DFT results

Ti2Ni3Al (P4/mmm); HSE (remark: without LO-TO splitting); maximum zone-center phonon frequency (no LO-TO splitting) 308 1/cm
SrGeV<sub>2</sub>O<sub>8</sub> (C2/m, no. 12); GGA-PBEsol; B<sub>0</sub> 63 GPa
InGa<sub>3</sub>PSb<sub>2</sub>As (Pmm2, no. 25), -3% uniaxial strain along [001]; r²SCAN (remark: without LO-TO splitting); maximum zone-center phonon frequency (no LO-TO splitting) 313 1/cm
Y3ScS6 (Cm); HSE06+D3(BJ); E<sub>form</sub> -2.37 eV/atom
Ti<sub>2</sub>NbIr (Ama2, no. 40); PET-OMAD-S (machine-learned potential); Hill shear modulus 62.19 GPa; E<sub>Hill</sub> 166.2 GPa; isotropic Poisson ratio (VRH) 0.336; polycrystalline longitudinal sound velocity 5.002 km s⁻¹; v<sub>t</sub> (polycrystal) 2.485 km s⁻¹; θ<sub>D</sub>^el 331.6 K
ZrAg<sub>2</sub>Au (I4/mmm, no. 139); r²SCAN; atomic volume 18.2 Å3/atom
MgZn<sub>5</sub> (P-6m2, no. 187), on the lattice of MgAl5; r²SCAN; electronic density of states near the Fermi level (within about 0.2 eV) 0.282 states/eV per atom; unscreened plasma energy averaged over polarisation directions 8.447 eV; in-plane Drude plasma frequency 7.570 eV; unscreened plasma frequency along c 9.972 eV; orientationally averaged ρλ figure of merit 9.762 10⁻¹⁶ Ω m²; resistivity–mean free path product in the basal plane 11.44 10⁻¹⁶ Ω m²
TlInCd<sub>2</sub>F<sub>4</sub>Cl<sub>2</sub> (I4mm, no. 107); r2SCAN+rVV10; B<sub>0</sub> 48 GPa
Nb<sub>2</sub>RhSi<sub>2</sub> (P4/mbm, no. 127); PET-OMat-S (machine-learned potential) (remark: without LO-TO splitting); maximum zone-center phonon frequency (no LO-TO splitting) 461 1/cm
Mn<sub>2</sub>Co<sub>3</sub>Ga (Cmmm, no. 65); r²SCAN; density 8.572 g/cm³; mean distance to the closest neighbouring atom 2.457 Å; lattice parameter a 3.996 Å; unit cell dimension b 11.99 Å; lattice constant c 2.882 Å; Ga-site bond length averaged over the 14 nearest neighbours 2.629 Å
BaSrCu2Si2 (P-3m1); GGA-PBEsol; calculated band gap E<sub>g</sub> 0.00 eV
NaMgSb (P4/nmm, no. 129); CAM-B3LYP; calculated band gap E<sub>g</sub> 4.07 eV
Sc2PSb (P4/mmm); HSE; electronic density of states near the Fermi level (within about 0.2 eV) 0.081 states/eV per atom
LiHfIrGe (F-43m, no. 216); r²SCAN; E<sub>form</sub> -0.80 eV/atom
Cu<sub>2</sub>ZnSiO<sub>4</sub> (C2/m, no. 12); GGA-PBEsol; electron band mass 0.52 m0
TiSnSe<sub>2</sub>Te<sub>2</sub> (C2/m, no. 12); GGA-PBEsol; atomic volume 26.7 Å3/atom
β-beryllium oxide, +4.5% uniaxial strain along [100], other dimensions held; DFT-LDA; ε<sub>s</sub> 7.1 [experiment: unstrained BeO (P63mc): static permittivity 6.7 (at 1 GHz)]
SnHg<sub>2</sub>ZnTe<sub>4</sub> (P3m1, no. 156); r2SCAN0 (remark: doubtful); calculated band gap E<sub>g</sub> 1.33 eV
AgCuHfSe3 (Cmcm); GGA-PBEsol; density 8.245 g/cm³; mean distance to the closest neighbouring atom 2.537 Å; lattice parameter a 3.738 Å; unit cell dimension b 12.73 Å; lattice constant c 9.936 Å; Ag-site bond length averaged over the 12 nearest neighbours 3.145 Å
CsTl<sub>2</sub>InBr<sub>4</sub> (P2/m, no. 10), on the lattice of RbTl2InBr4; DFT-LDA; calculated minimum direct band gap 1.957 eV
OsSi<sub>4</sub>P<sub>4</sub> (P1, no. 1), +1.5% uniaxial strain along [010]; GGA-PBEsol; lowest optical-branch frequency at the BZ center (negative for an imaginary mode) 175.7 1/cm; average high-frequency dielectric constant 15.18; n<sub>∞</sub> (orientational average) 3.896
LiSr<sub>2</sub>BiO (P4/mmm, no. 123); PBEsol+D3(BJ); atomic volume 22.4 Å3/atom
Y<sub>2</sub>B<sub>3</sub>C (Imm2, no. 44); MACE-MPA-0 (machine-learned potential) (remark: doubtful: the cell and its end members may not have kept one structure); formation energy referenced to the P6/mmm phases of YB<sub>2</sub> and YC<sub>2</sub> -69.84 meV/atom
BiTe<sub>3</sub> (P4/mmm, no. 123); r²SCAN; calculated band gap E<sub>g</sub> 0.00 eV
YScAlN3 (P3m1), -0.8% uniaxial strain along [1-100]; r²SCAN; atomic volume 11.4 Å3/atom
RbNaCd2P2 (P4mm); GGA-PBEsol; atomic volume 25.2 Å3/atom
CdHg2Te3 (Cmc21); GGA-PBEsol; E<sub>form</sub> -0.22 eV/atom
Al2Ni3In (R-3m); HSE; electronic density of states near the Fermi level (within about 0.2 eV) 0.219 states/eV per atom
RaSrBiAsO<sub>6</sub> (R3, no. 146), on the lattice of BaSrBiAsO6; HISS+SOC; calculated minimum direct band gap 4.169 eV
Ti6InSn (P-6m2); MACE-MPA-0 (machine-learned potential); elastic modulus C<sub>44</sub> 28.63 GPa; isotropic Poisson ratio (VRH) 0.430; polycrystalline longitudinal sound velocity 4.798 km s⁻¹; v<sub>t</sub> (polycrystal) 1.679 km s⁻¹; θ<sub>D</sub>^el 216.8 K
In (I4/mmm); r²SCAN; room-temperature resistivity 10.9 μΩ cm [experiment: resistivity 8.37 μΩ cm (body-centred tetragonal, 293 K)]
BiInSb2Se6 (Cm); rVV10; Hill shear modulus 17.95 GPa; E<sub>Hill</sub> 46.25 GPa; isotropic Poisson ratio (VRH) 0.288